Within RPBE//rev-vdW-DF2, the reaction Ru(PhEt)(chd)* → Ru(cyclo[CH2CHCHCHCHCH])(PhEt)* + H* on Ru(0001) precovered with 7.5 O per nm² (1.59 nm² cell, PhEt: ethylbenzene, chd: 1,3-cyclohexadiene) (remark: the reactant is unbound in this method, so this means little; the top lies below the separated reactants or products) is found to have an intrinsic activation energy of the surface step, from the adsorbed reactant of -0.24 eV.
Within r2SCAN+rVV10//rev-vdW-DF2, the reaction SiI3* → SiI2* + I* on Si-terminated TaSi2(10-12) (remark: the same calculation in rev-vdW-DF2 missed its lab check) is found to have an intrinsic activation energy of the surface step, from the adsorbed reactant of 0.07 eV.
Within RPBE//rev-vdW-DF2, CH2C* dissociation to CHC* + H* on CO/Rh(111) with 6.0 CO species/nm² (1.01 nm² cell) is found to have an intrinsic activation energy of the surface step, from the adsorbed reactant of 1.43 eV, a reverse reaction barrier with respect to separately adsorbed products of 0.83 eV and a transition-state energy relative to that on the clean surface, both referenced to the gas phase of 0.21 eV.
Within RPBE//rev-vdW-DF2, dissociation of H from adsorbed AlH2(N(CH3)3), leaving AlH(N(CH3)3)* with H* also adsorbed, at Cu(111) is found to have an intrinsic activation energy of the surface step, from the adsorbed reactant of 0.11 eV.
the reaction MoO(CH3)* → MoO* + CH3* on Mo(110) was studied in optB88-vdW//rev-vdW-DF2 (remark: the same calculation in rev-vdW-DF2 missed its lab check), where its intrinsic activation energy of the surface step, from the adsorbed reactant equals 0.41 eV.
the reaction Mo(N(CH3)2)3(NH2)* → Mo(N(CH3)2)3(NH)* + H* on Mo/N-terminated β-Mo2N(001) was studied in optB88-vdW//rev-vdW-DF2 (remark: the same calculation in rev-vdW-DF2 missed its lab check), where its intrinsic activation energy of the surface step, from the adsorbed reactant equals 0.93 eV.
Within optB88-vdW//rev-vdW-DF2, CH2CC* → CHCC* + H* on the Si-terminated NiSi2(111) surface (remark: the same calculation in rev-vdW-DF2 missed its lab check) is found to have an intrinsic activation energy of the surface step, from the adsorbed reactant of 1.61 eV.
Within rev-vdW-DF2, the elementary step Ir(C2H5)Cl2* + * → Ir(C2H4)Cl2* + H* on Ir(111) (remark: this method missed its lab check; further bonds break past the saddle) is found to have an intrinsic activation energy of the surface step, from the adsorbed reactant of 0.04 eV.
the elementary step BH2F* + * → BHF* + H* on W(110) was studied in RPBE//rev-vdW-DF2, where its intrinsic activation energy of the surface step, from the adsorbed reactant equals 0.01 eV and its transition-state energy relative to the gas-phase reactant equals -1.69 eV.
Within optB88-vdW//rev-vdW-DF2, the reaction Ni(cyclo[CCHCHCHCH])* → Ni* + cyclo[CCHCHCHCH]* on Ni/Si-terminated NiSi(111) (remark: the same calculation in rev-vdW-DF2 missed its lab check; the saddle is mainly another motion than the bond's breaking) is found to have an intrinsic activation energy of the surface step, from the adsorbed reactant of 0.84 eV.
the reaction Si3H8* → SiH3SiH2* + SiH3* on Mo/Si-terminated tetragonal MoSi2(110) was studied in r2SCAN+rVV10//rev-vdW-DF2 (remark: the same calculation in rev-vdW-DF2 missed its lab check; an adsorbate has partly split; it probably has a faster way to split), where its intrinsic activation energy of the surface step, from the adsorbed reactant equals 0.14 eV.
the reaction Cu(cyclo[CCH2CH2CHCHCH2CH2CH])* → Cu* + cyclo[CCH2CH2CHCHCH2CH2CH]* on Al-terminated θ-CuAl2(001) was studied in r2SCAN+rVV10//rev-vdW-DF2 (remark: the same calculation in rev-vdW-DF2 missed its lab check; the surface itself rearranges; the saddle has no imaginary mode on a rigid slab), where its intrinsic activation energy of the surface step, from the adsorbed reactant equals 0.67 eV.